DFT results

We ran ωB97M-V//ωB97X-D3(BJ) on gaseous CF3CF2CHF2 (name: 1,1,1,2,2,3,3-heptafluoropropane) and found that its ΔE for cation relaxation from the neutral equilibrium structure is -1.11 eV.